An O vacancy holding one H (charge 0; as H on metal; the missing O was bonded to 4 In; nearest metals In at 2.1 Å, In at 2.2 Å, In at 2.6 Å, In at 2.7 Å and Ga at 3.6 Å) in a-InGaZnO4 at a low density of 5.53 g/cm³ was studied in HSE06 (remark: not checked against measurements; a learned potential made the glass), where its energy relative to the mean of the two neighbouring charge states (positive if this form is never stable) equals 1.04 eV.